DFT results

| Compound | Space group | System | Method | Remark | Surface formation energy [J m⁻²] |
|---|---|---|---|---|---|
| magnesium lutetium germanide (MgLu2Ge2) | P4/mbm | (1 0 0) facet, 10.6 Å thick film | optB88-vdW | doubtful: it includes the strain energy of another functional's geometry | 1.47 |
| strontium scandium copper telluride (SrScCuTe3) | Cmcm | (1 1 0) facet, 12.1 Å thick film | r2SCAN+rVV10 | - | 0.68 |
| (1 0 0)-oriented BaMgAsF surface | P4/nmm | 10.9 Å thick film | DFT (PBEsol) | - | 0.80 |
| (11-20)-oriented WTiSi2C4 surface | P3m1 | 6.3 Å thick film | rev-vdW-DF2 | doubtful: it includes the strain energy of another functional's geometry | 2.33 |
| (1 1 0)-oriented intermetallic Mg2La3Ag surface | P4/mmm | 11.0 Å thick film | r2SCAN+SOC | doubtful: it includes the strain energy of another functional's geometry | 0.85 |
| (11-20)-oriented LaSc2NO2 surface | P-3m1 | 8.0 Å thick film | r2SCAN meta-GGA | - | 2.01 |
| La4YGa5 | P4/mmm | (110) surface, 10.3 Å film | r2SCAN+SOC | - | 0.92 |
| (1 1 0)-oriented intermetallic Hf2RhZn surface | P4/mmm | 7.0 Å thick film | r2SCAN+rVV10+SOC | doubtful: it includes the strain energy of another functional's geometry | 2.03 |
| francium sodium phosphide (FrNa2P) | Pmmn | (1 0 0) facet, 9.9 Å thick film | DFT (PBEsol) | - | 0.36 |
| lanthanum tin selenide (La4SnSe3) | I4/mmm | (1 0 0) facet, 9.2 Å thick film | HSE06 hybrid DFT | doubtful: it includes the strain energy of another functional's geometry | 0.51 |
| niobium gallium carbide (Nb2GaC) | R-3m | (11-20) facet, 6.2 Å thick film | r2SCAN+D3(BJ)-ATM | doubtful: it includes the strain energy of another functional's geometry | 2.65 |
| (1 0 0)-oriented intermetallic TaRh2Zn surface | I4/mmm | 10.2 Å thick film | PET-MAD-S 1.6 (machine-learned potential) | - | 2.33 |
| TaNbW2 | Fm-3m | (110) surface, 9.1 Å film | DFT (PBEsol) | - | 3.05 |
| titanium tin nitride (Ti2SnN) | R3m | (11-20) facet, 9.2 Å thick film | DFT (PBEsol) | - | 1.71 |
| cesium copper antimonide (Cs5CuSb2) | R-3m | (10-10) facet, 9.2 Å thick film | r2SCAN+rVV10 | - | 0.37 |
| Ti3Zn2Ga | Cmmm | (100) surface, 4.0 Å film | MACE-MPA-0 (machine-learned potential) | - | 1.50 |